According to r2SCAN, Sb3Zr on an a-SiO2 substrate (remark: a learned potential made the glass) has an effective work function of 4.44 eV, a work function of the parted electrode of 4.48 eV and a unrelaxed work of separation of 0.04 J/m².